* solution-phase equilibrium [Ir(OH)2(H2O)4]⁺ ⇄ [Ir(OH)3(H2O)3] + H⁺ (solvent: water): r2SCAN-D4/SMD//B3LYP-D4 with 12 explicit outer waters (remark: the same calculation in ωB97M-V/SMD missed its lab check; the method's mean absolute error on like measurements is 2.6 log units) pKa at 25 °C 3.5
* acid dissociation [Sb(C4H4O6)(OH)(H2O)] ⇌ [Sb(C4H3O6)(OH)]⁻ + H2O + H⁺ in aqueous solution, ligand, in any protonation state: L-tartrate: ωB97M-V/C-PCM//B3LYP-D4 with no outer waters and a literature proton hydration energy (remark: the same calculation in ωB97M-V/SMD missed its lab check) pKa at 25 °C 4.2
* solution-phase equilibrium [Mn(NO3)(H2O)5]⁺ ⇄ [Mn(NO3)(OH)(H2O)4] + H⁺ (solvent: water), ligand, in any protonation state: nitrate: r2SCAN-D4/SMD//B3LYP-D4 with 12 explicit outer waters (remark: the same calculation in ωB97M-V/SMD missed its lab check; the method's mean absolute error on like measurements is 2.6 log units) pKa at 25 °C 4.9
* aqueous-phase deprotonation reaction [Ga(CH3N5)(OH)(H2O)4]²⁺ → [Ga(CH3N5)(OH)2(H2O)3]⁺ + H⁺, ligand, in any protonation state: 5-aminotetrazolate: DLPNO-CCSD(T)/CBS//B3LYP-D4 plus ωB97M-V/SMD solvation with no outer waters and a literature proton hydration energy (remark: the same calculation in ωB97M-V/SMD missed its lab check; the method's mean absolute error on like measurements is 4.4 log units) pKa at 25 °C 2.2
* the aqueous equilibrium [Fe(C6H5O2)(H2O)4]²⁺ ⇌ [Fe(C6H4O2)(H2O)4]⁺ + H⁺, ligand, in any protonation state: catecholate: ωB97M-V/C-PCM//B3LYP-D4 with no outer waters and a literature proton hydration energy (remark: the same calculation in ωB97M-V/SMD missed its lab check; a ligand is largely a radical, so the oxidation state is only formal) pKa at 25 °C -11.3
* H⁺ release on reaction of aqueous [MoO2F2(OH)]⁻ with H2O to form [MoO3F2(H2O)]²⁻: PBE0-D3(BJ)/SMD//B3LYP-D4 with no outer waters and a literature proton hydration energy (remark: the same calculation in ωB97M-V/SMD missed its lab check; the method's mean absolute error on like measurements is 4.1 log units) pKa at 25 °C 14.0
* deprotonation of [MoO2(H2PO4)(OH)(H2O)2] to [MoO2(HPO4)(OH)(H2O)2]⁻ and H⁺ in aqueous solution, ligand, in any protonation state: phosphate: ωB97M-V/C-PCM//B3LYP-D4 with no outer waters and a literature proton hydration energy (remark: the same calculation in ωB97M-V/SMD missed its lab check) pKa at 25 °C -2.5
* solution-phase equilibrium [SnCl(H2O)3]⁺ ⇄ [SnCl(OH)(H2O)2] + H⁺ (solvent: water): r2SCAN-D4/SMD//B3LYP-D4 with no outer waters and a literature proton hydration energy (remark: the same calculation in ωB97M-V/SMD missed its lab check; the method's mean absolute error on like measurements is 4.0 log units) pKa at 25 °C 2.5
* B(OH)3(aq) + H2O = B(OH)4⁻ + H⁺: LC-ωPBE-D3(BJ)/SMD//B3LYP-D4 with no outer waters and a literature proton hydration energy (remark: the same calculation in ωB97M-V/SMD missed its lab check; the method's mean absolute error on like measurements is 4.1 log units) pKa at 25 °C 14.9
* the aqueous equilibrium [Fe(C3H4N2)(H2O)5]²⁺ ⇌ [Fe(C3H4N2)(OH)(H2O)4]⁺ + H⁺, ligand, in any protonation state: imidazole: r2SCAN-D4/SMD//B3LYP-D4 with no outer waters and a literature proton hydration energy (remark: the same calculation in ωB97M-V/SMD missed its lab check; the method's mean absolute error on like measurements is 4.0 log units) pKa at 25 °C 8.6
* solution-phase equilibrium [Zn(H2PO4)(H2O)5]⁺ ⇄ [Zn(HPO4)(H2O)5] + H⁺ (solvent: water), ligand, in any protonation state: phosphate: ωB97M-V/SMD//B3LYP-D4 with 12 explicit outer waters plus a DLPNO-CCSD(T) correction found without them (remark: the same calculation in ωB97M-V/SMD missed its lab check; the method's mean absolute error on like measurements is 1.9 log units) pKa at 25 °C 2.3
* H⁺ release on reaction of aqueous [Si(C3H2O4)(OH)3]⁻ with H2O to form [Si(C3H2O4)(OH)4]²⁻, ligand, in any protonation state: malonate: ωB97M-V/SMD//B3LYP-D4 with no outer waters and a literature proton hydration energy (remark: this method missed its lab check; the method's mean absolute error on like measurements is 4.1 log units) pKa at 25 °C 7.7, standard Gibbs energy of reaction at 25 °C 43.8 kJ/mol